Simulation summary

FeCuO3 (Pnma) | r²SCAN+U | maximum local moment m_max 3.69 Bohr magnetons | saturation magnetization 0.00 T | FM stabilisation energy against the most favourable competing order -118 meV per magnetic atom
AlZnSbTe (Pca21) | PBEsol | net magnetization 0.00 Bohr magnetons per atom